Simulation summary

Compound & Space group & Case & Method & Remark & Result \\
\hline
rutile F₂Mn & - & neutral Li at an interstitial site, calculated in a cell of 24 atoms & MS2 & doubtful & cell spin magnetic moment 0.001 μ_B; largest local magnetic moment (spin contribution) 4.588 μ_B \\
monoclinic CsH₂O₄P & P2₁/m & neutral O interstitial, calculated in a cell of 32 atoms & rev-vdW-DF2 & - & cell spin magnetic moment 2 μ_B \\
rhombohedral AlBN₂ & R3m & neutral N-site vacancy (next to 1 B), calculated in a cell of 28 atoms & DFT-PBEsol & - & cell spin magnetic moment 1 μ_B; largest local magnetic moment (spin contribution) 0.084 μ_B \\
β-N₄Si₃ & - & substitutional C impurity at the N site (site 2 of 2), dopant: C, 6.25% & WC & - & cell spin magnetic moment 1 μ_B; largest local magnetic moment (spin contribution) 0.682 μ_B \\
monoclinic CdMgO₃Zn & Cm & neutral Mg-site vacancy, +1% biaxial strain in the (112̄0) plane, 24-atom supercell & DFT-PBEsol & - & cell spin magnetic moment 2.002 μ_B; largest local magnetic moment (spin contribution) 0.183 μ_B \\
ZnCd3S4 & P-43m & neutral Zn vacancy, 32-atom cell & revPBE+D3 & doubtful: the moment doesn't fit the electron count, so bands are partly filled on this k-mesh & cell spin magnetic moment 0.888 μ_B; largest local magnetic moment (spin contribution) 0.076 μ_B \\
γ-Ge₃N₄ & - & neutral Ge-site vacancy (6-fold site), calculated in a cell of 28 atoms & DFT (LDA) & - & cell spin magnetic moment 0.000 μ_B; largest local magnetic moment (spin contribution) 0.000 μ_B \\
monoclinic Bi₂O₈WZr & C2 & neutral W-on-Bi antisite (site 2 of 2), calculated in a cell of 24 atoms & RPBE & doubtful & cell spin magnetic moment 3 μ_B; largest local magnetic moment (spin contribution) 1.171 μ_B \\
trigonal C₂Cs₂Pt & P3̄m1 & neutral C-site vacancy, calculated in a cell of 30 atoms & DFT-r2SCAN & - & cell spin magnetic moment 2 μ_B \\
trigonal ordered Sn₀.₅Si₀.₅C & P3m1 & substitutional Bi impurity at the Sn site (site 3 of 3), dopant: Bi, 16.7% & PW91 & - & cell spin magnetic moment 1 μ_B; largest local magnetic moment (spin contribution) 0.612 μ_B \\
monoclinic MnO₄Sn & P2/m & neutral O-site vacancy (3-fold site), calculated in a cell of 24 atoms & DFT-PBEsol & - & cell spin magnetic moment 12 μ_B; largest local magnetic moment (spin contribution) 2.469 μ_B \\
demicheleite-(Br) (BiBrS) & - & substitutional Te impurity at the Br site, dopant: Te, 12.5% & PBE+D3 & - & cell spin magnetic moment 1 μ_B; largest local magnetic moment (spin contribution) 0.450 μ_B \\